First-principles data

With DFT-r2SCAN, we obtain for cubic TiTaW2 in F-43m a Ti 3d orbital occupancy per atom of 2.9, an occupied Ti 3d band center relative to the Fermi level of -1.45 eV, a Ta 5d orbital occupancy per atom of 4.1, an occupied Ta 5d band center relative to the Fermi level of -1.98 eV, a W 5d orbital occupancy per atom of 5.0 and an occupied W 5d band center relative to the Fermi level of -2.19 eV.